* CsLiGeF6 (space group P312), +1.5% (0001) biaxial strain: PBEsol cell volume per atom 17 Å³ per atom